{"formula": "BaPd2S4", "sg": "P2_1/m", "xc": "r²SCAN", "mean static permittivity": 14.4, "mean polar phonon [meV]": 15, "mean phonon [meV]": 26}